At the r2SCAN + Landauer transport level, the Co-doped Σ3 (112)[1-10] symmetric tilt grain boundary of fcc Cu (substituted for Cu, areal solute concentration 3.19 atoms/nm²) (remark: this method missed its lab check on pure metals' clean boundaries; the solute hardly binds there; the solute's site lies off the boundary plane; the functionals differ widely on the added resistance; what a magnetic solute adds depends strongly on the functional; may not be converged) shows a spin-up areal resistance of 0.218 fΩ m² and an AR_↓ of 0.458 fΩ m².